First-principles data

wurtzite ZnO doped with 25% Be on the cation sites, stress-free, one quasi-random Zn36Be12O48 cell, uniform polarization reversal through the layered hexagonal structure by r2SCAN meta-GGA (remark: not checked against measurements) → switching barrier 180.2 meV per formula unit, energy of the reversed state relative to the start, with the dopants left in place -3.0 meV per formula unit, spontaneous polarization (half the charge switched along c) 92.0 μC/cm²
polar orthorhombic (Pca21) HfO2 with Ti on 6.25% of the cation sites, (111) film at +3% biaxial strain, one quasi-random Hf30Ti2O64 cell, uniform polarization reversal through the tetragonal structure by HSE06 on r2SCAN+rVV10 geometries (remark: not checked against measurements) → switching barrier 47.7 meV per formula unit
Pca2₁ Hf0.5Zr0.5O2 with Y on 12.5% and Nb on 12.5% of the cation sites, stress-free, one quasi-random Hf12Zr12Y4Nb4O64 cell, uniform polarization reversal through the tetragonal structure by r2SCAN+rVV10 (remark: not checked against measurements) → switching barrier 33.9 meV per formula unit, energy of the reversed state relative to the start, with the dopants left in place -4.0 meV per formula unit, spontaneous polarization (half the charge switched along c) 53.0 μC/cm²
Al-substituted polar orthorhombic Hf0.5Zr0.5O2 with Al on 6.25% of cation sites and 1.56% of the O sites vacant to compensate it, (001) film at 0% biaxial strain, one quasi-random Hf15Zr15Al2O63 cell, lowest unconstrained path found for polarization reversal in 32 formula units by DFT (PBEsol) (remark: not checked against measurements; the saddle is unconfirmed) → switching barrier 22.2 meV per formula unit